DFT results

Formula, System, Functional, Remark, Change in slab spin moment due to the molecular overlayer (ferromagnetic state) [μB per molecule]
adsorbate-free Ni(111) surface, "ordered monolayer of the phosphonic acid C18H39O3P (R-PO(OH)2 → RPO3* + H2, R = octadecyl), Γ = 4.81 molecules nm⁻², 1/cell", r2SCAN+rVV10 on rev-vdW-DF2 geometries, not checked against measurements; uncertain by about 0.2 μB, 0.1